Compound; System; Theory; Remark; C 1s BE shift (reference: C attached to C and 2 F in C4F6 vapor) [eV]
α-cristobalite SiO2(101) slab with 4.9 Si-bound CH3 per nm² of surface; "C atom (in C4F6; bonded to 2 F and C) of reacted hexafluorobutadiene (turned into C5H3F6 (with CH3 from the slab, on Si)), adsorption density 0.61 nm⁻²"; PBEsol ΔSCF on r2SCAN+rVV10 geometries; "not checked against measurements; other products may be lower"; -1.56